Calculations on Li$_2$P$_2$Se$_6$ [C2/m] with DFT-r2SCAN yield a m$_e$* of 1.40 mₑ. With DFT-r2SCAN, we obtain for Tb3WO6(BO3) [P63] a m$_e$* of 2.70 mₑ.